[RPBE//rev-vdW-DF2] reaction Co(iPr-amd)* + O* → Co(CH3CH(CH2)NC(CH3)NCH(CH3)CH3)* + OH* on Co(0001), iPr-amd: N,N'-diisopropylacetamidinate: activation barrier from reactants adsorbed at infinite separation = 1.88 eV
[r2SCAN+rVV10//rev-vdW-DF2] reaction Ir(C2H5)(CO)3* + H* → Ir(CO)3* + C2H6* on the Ir(111) surface (remark: the same calculation in rev-vdW-DF2 missed its lab check; a ligand is bound by another atom than usual; the barrier may be far too high, as the path may not begin at the reactant's lowest pose; only an estimate, as no saddle converged): activation barrier from reactants adsorbed at infinite separation = 1.34 eV
[r2SCAN+rVV10//rev-vdW-DF2] reaction of adsorbed Al(N(CH3)2) with adsorbed H to form adsorbed Al and adsorbed HN(CH3)2 on the Al/Sc-terminated Al3Sc(111) surface (remark: the same calculation in rev-vdW-DF2 missed its lab check; the saddle is only one stage's, and another may be higher; a lower path, on which other bonds change too, may exist; DFT didn't follow the whole path): activation barrier from reactants adsorbed at infinite separation = 1.57 eV
[r2SCAN+rVV10//rev-vdW-DF2] the reaction TiF4* + Si* → TiF3* + SiF* on Si-terminated C54-TiSi2(111) precovered with 8.8 Si per nm², 1.36 nm² cell (remark: the same calculation in rev-vdW-DF2 missed its lab check on clean surfaces' barriers; the barrier may be too low, as DFT didn't follow the whole path; DFT didn't follow the whole path): activation barrier from reactants adsorbed at infinite separation = 0.30 eV, reverse activation energy relative to the separately adsorbed products = 0.63 eV
[optB88-vdW//rev-vdW-DF2] the reaction HI* + Br* → HBr* + I* on Mo(110) precovered with 6.2 Br per nm², 1.12 nm² cell (remark: the same calculation in rev-vdW-DF2 missed its lab check on clean surfaces' barriers; the layer rearranges into a higher form than its reference, and a lower one may exist; the path may rise further; only an estimate, as no saddle converged): activation barrier from reactants adsorbed at infinite separation = 0.98 eV, reverse activation energy relative to the separately adsorbed products = 0.99 eV
[rev-vdW-DF2] the reaction HI* + O* → OH* + I* on Si-terminated NbSi2(10-12) (remark: this method missed its lab check; the surface itself rearranges): activation barrier from reactants adsorbed at infinite separation = 0.07 eV
[r2SCAN+rVV10//rev-vdW-DF2] the reaction CH3* + O* → CH2* + OH* on Rh(211) (remark: the same calculation in rev-vdW-DF2 missed its lab check; the slab's lower magnetic state isn't used): activation barrier from reactants adsorbed at infinite separation = 1.12 eV
[optB88-vdW//rev-vdW-DF2] reaction CH2C(CH2)O* + O* → CH2C(CH)O* + OH* on the Cu(111) surface (remark: the same calculation in rev-vdW-DF2 missed its lab check): activation barrier from reactants adsorbed at infinite separation = 1.31 eV
[optB88-vdW//rev-vdW-DF2] WCl6* + AlH2* → WCl5* + AlH2Cl* on W(110) (remark: the same calculation in rev-vdW-DF2 missed its lab check; only an estimate, as no saddle converged): activation barrier from reactants adsorbed at infinite separation = 0.34 eV
[r2SCAN+rVV10//rev-vdW-DF2] reaction RuF5* + Si* → RuF4* + SiF* on the Ru(0001) surface (remark: the same calculation in rev-vdW-DF2 missed its lab check): activation barrier from reactants adsorbed at infinite separation = 0.66 eV
[optB88-vdW//rev-vdW-DF2] reaction TiF4* + Al* → TiF3* + AlF* on Al-terminated γ-TiAl(110) (remark: the same calculation in rev-vdW-DF2 missed its lab check; the saddle is only one stage's, and another may be higher; DFT didn't follow the whole path): activation barrier from reactants adsorbed at infinite separation = 0.42 eV
[optB88-vdW//rev-vdW-DF2] the reaction W(CH3)2* + H* → W(CH3)* + CH4* on Si-terminated tetragonal WSi2(112) (remark: the same calculation in rev-vdW-DF2 missed its lab check; a much lower path may exist): activation barrier from reactants adsorbed at infinite separation = 1.25 eV